Task: estimate the r2SCAN+rVV10 result for Hf(MeCp)2Me(OMe) adsorbed on bare Mo(110) (coverage 0.65 per nm², intact) (remark: this method missed its lab check; partly dissociated, with a bond stretched by over 18%; at best metastable, as a reacted form is lower in r2SCAN+rVV10).
Answer: electronic adsorption energy ΔE_ads, exothermic negative -2.38 eV

Task: estimate the r2SCAN+rVV10//rev-vdW-DF2 result for Ru(C6H6)(chd) adsorbed on Ru(0001) precovered with 2.5 CN per nm² (1.59 nm² cell, chd: 1,3-cyclohexadiene) (remark: the same calculation in rev-vdW-DF2 missed its lab check on clean surfaces).
Answer: adsorbate binding energy (negative = attractive) -2.47 eV and change in adsorption energy relative to the clean surface (positive = weaker binding) -0.32 eV

Task: estimate the rev-vdW-DF2//r2SCAN+rVV10 result for MoCl5 on mono-Cl-terminated Si(100)-(2×1), both dimer atoms carrying one Cl each (coverage 0.85 per nm², intact) (remark: not checked against measurements).
Answer: electronic adsorption energy ΔE_ads, exothermic negative -0.35 eV

Task: estimate the rev-vdW-DF2//r2SCAN+rVV10 result for Hf(OMe)4 adsorbed on hydroxylated anatase TiO2(001), with 4.7 terminal OH per nm² (coverage 0.78 per nm², intact) (remark: not checked against measurements; the real surface's reconstruction is left out; counts from the monomer, though the vapour can be largely dimers).
Answer: electronic adsorption energy ΔE_ads, exothermic negative -2.03 eV

Task: estimate the RPBE-D3//r2SCAN+rVV10 result for tricarbonyl(1,3-cyclohexadiene)ruthenium adsorbed on bare Cu2O(111) (coverage 0.81 per nm², intact) (remark: not checked against measurements; a bond of the surface opens).
Answer: electronic adsorption energy ΔE_ads, exothermic negative -1.55 eV

Task: estimate the rev-vdW-DF2//r2SCAN+rVV10 result for SiCl4 adsorbed on bare GaN(10-10) (coverage 1.01 per nm², intact) (remark: not checked against measurements; at best metastable, as a reacted form is lower in r2SCAN+rVV10).
Answer: electronic adsorption energy ΔE_ads, exothermic negative -0.53 eV

Q: What does RPBE-D3//r2SCAN+rVV10 give for HfCp2Cl2 adsorbed on amorphous Si2N2O with 1.7 NH2, 3.4 OH and 3.4 NH per nm² (coverage 0.85 per nm², intact) (remark: not checked against measurements; one small patch, and a learned potential made the glass; the surface is metastable, as it has a lower form)?
A: The electronic adsorption energy ΔE_ads, exothermic negative is -0.95 eV.

Q: What does rev-vdW-DF2 give for SnCl4 adsorbed on bare C54-TiSi2(001) (coverage 0.64 per nm², intact) (remark: not checked against measurements; partly dissociated, with a bond stretched by over 18%; the thin slab distorts; the surface is metastable, as it has a lower form; at best metastable, as a reacted form is lower in r2SCAN+rVV10)?
A: The electronic adsorption energy ΔE_ads, exothermic negative is -5.00 eV.

Task: estimate the RPBE//rev-vdW-DF2 result for adsorbed SiI2 on silicon-terminated MoSi2(10-11) (hexagonal polymorph) (remark: the same calculation in rev-vdW-DF2 missed its lab check; the surface itself rearranges).
Answer: adsorbate binding energy (negative = attractive) -1.64 eV and formation energy referenced to gas-phase HI, SiH4 and H2 -1.66 eV

Task: estimate the ωB97M-V//r2SCAN+rVV10 result for HBr on hydroxyl-covered wurtzite ZnO(0001), bridging OH density 5.6 nm⁻² (coverage 0.92 per nm², intact) (remark: not checked against measurements; the slab has an unscreened polarization field; at best metastable, as a reacted form is lower in r2SCAN+rVV10; a bond of the surface opens).
Answer: electronic adsorption energy ΔE_ads, exothermic negative -0.19 eV

Task: estimate the HSE06-D3//r2SCAN+rVV10 result for CF3COOH(ads) on a-Al2O3, OH site density 7.2 /nm² (coverage 0.90 per nm², intact) (remark: not checked against measurements; one small patch, and a learned potential made the glass; the surface is metastable, as it has a lower form; at best metastable, as a reacted form is lower in r2SCAN+rVV10).
Answer: electronic adsorption energy ΔE_ads, exothermic negative -1.27 eV

Q: What does rev-vdW-DF2//r2SCAN+rVV10 give for pyridine adsorbed on fluorinated monoclinic HfO2(-111), with 18.3 F per nm² (coverage 0.76 per nm², intact) (remark: not checked against measurements; the surface is metastable, as it has a lower form; a bond of the surface opens)?
A: The electronic adsorption energy ΔE_ads, exothermic negative is -1.21 eV.